Computed values

* Li₂GeSe₃ in Imm2, no. 44: r²SCAN+rVV10 incompressibility 34 GPa
* ZnBeSe₂ (zinc beryllium selenide) in P4̄m2, no. 115, temperature: 300: r²SCAN+rVV10 maximum directional lattice thermal conductivity at 300 K from the Boltzmann transport equation with r2SCAN 25.56 W m⁻¹ K⁻¹, isotopically pure average lattice thermal conductivity at 300 K (r2SCAN, BTE) 26.06 W m⁻¹ K⁻¹, four-phonon contribution to the total scattering rate of heat-carrying phonons at 300 K (BTE, r2SCAN) 10.0 %, r2SCAN BTE mean free path Λ50 at 50% thermal conductivity accumulation at 300 K 113.4 nm, lattice contribution to the thermal conductivity along a at 300 K (Boltzmann transport, r2SCAN functional) 25.56 W m⁻¹ K⁻¹, κ_lat,b (300 K, BTE, r2SCAN) 25.56 W m⁻¹ K⁻¹
* Zr2TlC in R-3m: r2SCAN meta-GGA incompressibility 125 GPa
* InGa₁₂AlN₁₄ (indium gallium aluminum nitride) in P3, no. 143: strained cells' levels (r²SCAN, without spin-orbit coupling) DP constant for holes 2.4 eV
* BaSr3Sc2Ta2O12 in Pn-3: r2SCAN meta-GGA electronic dielectric constant 4.36, lowest zone-centre optical mode frequency 50 cm^-1, highest Γ-point phonon frequency including LO–TO splitting 832 cm^-1, average frequency of the IR-active modes 90 cm^-1, minimum eigenvalue of the static dielectric tensor 47.6
* ZnO in P63mc: HSE06 hybrid DFT calculated lowest direct bandgap 2.46 eV; vs experiment: ZnO (wurtzite, P63mc): band gap 3.4 eV (300 K)
* Be₇O₆S in R3, no. 146: r2SCAN meta-GGA G-modulus 133 GPa, elastic modulus 324 GPa
* HfZr₇O₁₂S₄ in P2₁, no. 4: HSE06 hybrid DFT calculated lowest direct bandgap 2.05 eV